{"compound": "hexagonal gallium telluride", "system": "Nb incorporated on the Ga sublattice, 1 out of 16", "method": "r²SCAN+D3(BJ)", "a [Å]": 4.079, "c-axis lattice parameter [Å]": 17.00, "change in average atomic volume [%]": 0.409}